Simulation summary

With DFT-r2SCAN, we obtain for a substitutional Si impurity at the Ge site in Sc8Ge3BiTe4 (space group R-3m) (1 in every 6 substituted) a mean density of states in a window of roughly ±0.4 eV centred on EF of 0.252 states/eV per atom.

With DFT-HSE06, we obtain for neutral interstitial S in La6NSe3S2 (space group C2/m) (36 atoms per supercell) a mean density of states in a window of roughly ±0.4 eV centred on EF of 0.306 states/eV per atom.

With DFT-r2SCAN, we obtain for Sb substituting for Si in ThSi2-type YSi2 (space group I41/amd) (1 in 36) a mean density of states in a window of roughly ±0.4 eV centred on EF of 0.388 states/eV per atom.

With DFT-PBEsol, we obtain for TiW2NbO8 (space group Imm2) a mean density of states in a window of roughly ±0.4 eV centred on EF of 0.450 states/eV per atom, a Voigt–Reuss–Hill shear modulus of 107.8 GPa, an isotropic Young's modulus in the Voigt–Reuss–Hill (VRH) scheme of 284.4 GPa, a Poisson's ratio (Voigt–Reuss–Hill average) of 0.319, a longitudinal sound speed in the polycrystalline material of 7.148 km/s and an aggregate shear-wave velocity VS of 3.684 km/s.

Calculations on Ge substituting for Ti in L12 TiCo3 (space group Pm-3m) (25% Ge) with DFT-r2SCAN (remark: doubtful) yield a mean density of states in a window of roughly ±0.4 eV centred on EF of 0.842 states/eV per atom, a spin polarisation in the vicinity of the Fermi level of -56.35 %, a net spin magnetic moment per cell of 14.45 Bohr magnetons and a maximum spin magnetic moment on a single atom of 1.483 Bohr magnetons.

Calculations on a substitutional B impurity at the C site (next to 2 Nb and 2 Si) in NbSi2C3 (space group Cm) (1 in every 15 substituted) with DFT-PBEsol yield a mean density of states in a window of roughly ±0.4 eV centred on EF of 0.315 states/eV per atom.

With SOGGA11, we obtain for η-carbide-type Cu2Ti4O a mean density of states in a window of roughly ±0.4 eV centred on EF of 0.988 states/eV per atom and a maximum spin magnetic moment on a single atom of 0.000 Bohr magnetons.

Calculations on D88 Zr5Si3 with r2SCAN+rVV10 yield a mean density of states in a window of roughly ±0.4 eV centred on EF of 0.479 states/eV per atom.

Calculations on a substitutional Bi impurity at the Fe site in FeCu3S4 (space group I-42m) (1 in every 4 substituted) with DFT (LDA) yield a mean density of states in a window of roughly ±0.4 eV centred on EF of 0.614 states/eV per atom, a spin polarisation in the vicinity of the Fermi level of 14.94 %, a net spin magnetic moment per cell of 8.876 Bohr magnetons and a maximum spin magnetic moment on a single atom of 2.871 Bohr magnetons.

Calculations on Al4PtPd9 (space group P1) (distant pair) with DFT-r2SCAN yield a mean density of states in a window of roughly ±0.4 eV centred on EF of 0.342 states/eV per atom.

With DFT-r2SCAN, we obtain for Zn2NiPt6 (space group Fmmm) a mean density of states in a window of roughly ±0.4 eV centred on EF of 0.784 states/eV per atom.

Calculations on a neutral missing Pd atom (site 5 of 5) in Pd14FeTa (space group P4/mmm) (32 atoms per supercell) with TM yield a mean density of states in a window of roughly ±0.4 eV centred on EF of 0.949 states/eV per atom, a spin polarisation in the vicinity of the Fermi level of -11.52 %, a net spin magnetic moment per cell of 8.623 Bohr magnetons and a maximum spin magnetic moment on a single atom of 3.322 Bohr magnetons.

Calculations on Ti8C4N (space group R-3m) with DFT-HSE06 yield a mean density of states in a window of roughly ±0.4 eV centred on EF of 0.308 states/eV per atom.

Calculations on NbWSi2C4 (space group P3m1) with AM05 yield a mean density of states in a window of roughly ±0.4 eV centred on EF of 0.371 states/eV per atom.

With mBEEF, we obtain for a substitutional Ag impurity at the Pd site (next to 4 Cu, 4 In and 3 Ni) in In2CuNiPd (space group P3m1) (Ag doping level: 25%) a mean density of states in a window of roughly ±0.4 eV centred on EF of 0.455 states/eV per atom.

Calculations on a substitutional Pd impurity at the vanadium site (7-fold site) in V5S4 (space group I4/m) (1 in every 15 substituted) with DFT-HSE06 (remark: doubtful: the average over energy may be far from the value at the Fermi level itself, and can even change the other way) yield a mean density of states in a window of roughly ±0.4 eV centred on EF of 0.376 states/eV per atom.

Calculations on neutral O at an interstitial site in ZnSc2Mg (space group P4/mmm) (32 atoms per supercell) with DFT-r2SCAN yield a mean density of states in a window of roughly ±0.4 eV centred on EF of 0.789 states/eV per atom.

Calculations on a neutral Fe-on-Ni antisite defect in Ni2Fe (space group P-3m1) (27 atoms per supercell) with DFT-PBEsol yield a mean density of states in a window of roughly ±0.4 eV centred on EF of 1.106 states/eV per atom, a spin polarisation in the vicinity of the Fermi level of -38.33 %, a net spin magnetic moment per cell of 35.86 Bohr magnetons and a maximum spin magnetic moment on a single atom of 2.686 Bohr magnetons.

Calculations on OsThSi3 (space group I4mm) with DFT-r2SCAN yield a mean density of states in a window of roughly ±0.4 eV centred on EF of 0.332 states/eV per atom.

With DFT-r2SCAN, we obtain for a neutral Fe vacancy in FePd2Ni5 (space group Pbam) (32-atom cell) a mean density of states in a window of roughly ±0.4 eV centred on EF of 0.934 states/eV per atom, a spin polarisation in the vicinity of the Fermi level of -69.68 % and a maximum spin magnetic moment on a single atom of 3.323 Bohr magnetons.

With r2SCAN+rVV10, we obtain for Y substituting for Ti in Ti2C (space group Fd-3m) (12.5% Y) a mean density of states in a window of roughly ±0.4 eV centred on EF of 0.569 states/eV per atom.

Calculations on a neutral missing Zn atom in ZnPt2Sc (space group I4/mmm) (32 atoms per supercell) with DFT-r2SCAN yield a mean density of states in a window of roughly ±0.4 eV centred on EF of 0.301 states/eV per atom.

With DFT-HSE06, we obtain for a neutral Cr vacancy (8-fold site) in Cr8Ru (space group I4/mmm) (27-atom cell) a mean density of states in a window of roughly ±0.4 eV centred on EF of 0.566 states/eV per atom.

Calculations on a substitutional Sn impurity at the Ta site (4-fold site) in Ta5B2P (space group Fmmm) (1 in every 20 substituted) with DFT-r2SCAN yield a mean density of states in a window of roughly ±0.4 eV centred on EF of 0.304 states/eV per atom.